1. CuCoPdS4 (space group Imma): r2SCAN interband ε2 (0.5 eV) 0.90, interband ε2 (0.75 eV) 8.2, interband ε2 (1 eV) 13, interband ε2 (1.25 eV) 16, interband ε2 (1.5 eV) 22, interband ε2 (2 eV) 18
2. Al9Zn2Sr3 (space group Immm, No. 71): r2SCAN interband ε2 (3 eV) 17, interband ε2 (5 eV) 3.8
3. Au2Pd2Ta (space group C2/m, No. 12): r2SCAN interband ε2 (0.5 eV) 16, interband ε2 (0.75 eV) 19, interband ε2 (1 eV) 21, interband ε2 (1.25 eV) 31, interband ε2 (1.5 eV) 34, interband ε2 (2 eV) 26
4. Y3In3HfTe8 (space group R-3m): r2SCAN+rVV10 interband ε2 (3 eV) 11, interband ε2 (5 eV) 11